Simulation summary

- ZrPd6Zn (P4/mmm), (110) surface: r2SCAN surface energy per unit area 1.78 J m⁻²
- triclinic TiSr4N4 (P-1, #2): phonons at Γ and the response to a field (r2SCAN+rVV10) AMSET input static dielectric constant ε0 17.9, effective polar optical phonon energy ħω_po 48 meV
- Sc2ZnO4 spinel: HSE06 HSE06 lattice thermal conductivity along the most conductive direction at 300 K 15.17 W/(m K)
- (010) orthorhombic Bi6Ba6O17 surface (Immm, #71): r2SCAN (remark: perhaps lowered by a distortion) surface energy per unit area 0.37 J m⁻²
- orthorhombic GePSe (Pnna, #52): a photodiode's simulation (drift-diffusion, with HSE06's gap and AMSET on r2SCAN's bands) photodiode 3 dB bandwidth 3.58 GHz, efficiency-bandwidth product 3.58 GHz, photodiode saturation current density 158.6 A/cm², quantum efficiency η at λ = 355 nm 100 %
- Sn3WO6 (C2/c): r2SCAN, of the electrons alone, at long wavelengths refractive index anisotropy (Δn) 0.150, index of refraction 2.306
- monticellite (calcium magnesium orthosilicate), temperature: 300, mass of: Si, mass: 72.6: Boltzmann equation in r2SCAN, with Si's mass set to 72.6 relative coherence contribution to the lattice thermal conductivity at 300 K (BTE, r2SCAN, one element's mass changed) 6.08 %, four-phonon contribution to the total scattering rate of heat-carrying phonons at 300 K with one element's mass modified (BTE, r2SCAN) 3.8 %, κ-weighted median phonon MFP at 300 K with mass substitution on one element (Boltzmann transport, r2SCAN meta-GGA) 35.5 nm, κL along a at 300 K (BTE, r2SCAN, one element's mass modified) 4.82 W/(m K), phonon thermal conductivity along the b axis at T = 300 K from r²SCAN Boltzmann transport calculations with the mass of one atomic species modified 6.92 W/(m K), r²SCAN Boltzmann transport lattice thermal conductivity κ_lat along c at 300 K with an artificial mass for one element 7.05 W/(m K)
- rhombohedral WNb4Se10 (R3m, #160): r2SCAN+rVV10 mass density 6.75 g/cc, decomposition energy (negative if stable) 13 meV per atom, cohesive energy (E_coh) 5.08 eV atom⁻¹, total density of states (TDOS) at EF 0.32 per eV per atom
- orthorhombic Hg2PbO4 (Pbam, #55): HSE06 calculated electronic band gap 0.31 eV
- monoclinic Ti3Sr2O8 (C2/m, #12): r2SCANh ε(0) 65.6
- rhombohedral GeSiO3 (R-3, #148): derived from AMSET without the carriers' screening of phonons (r2SCAN's bands fitted to HSE06's, with spin-orbit coupling), and from the phonons' Boltzmann equation (r2SCAN+rVV10) p-type zT_max at 900 K with κ_lat extrapolated from 300 K 0.0349
- (111) monoclinic SnZnCu2Te2Se2 surface (C2, #5): r2SCAN surface energy per unit area 0.38 J m⁻²